DFT results

Calculations on LaFe₄Al₈ intermetallic (P1) (element: Fe) with r2SCAN yield a ⁵⁷Fe IS range over all sites of 0.14 mm/s and a QS of ⁵⁷Fe of 0.82 mm/s.